At the LAK level, a phosphorus atom occupying a nitrogen lattice site (P_{N}) (site 3 of 4) in ScInAl6N8 [#12] (doped with 12.5% phosphorus) shows a calculated energy gap between occupied and unoccupied states of 0.000 eV.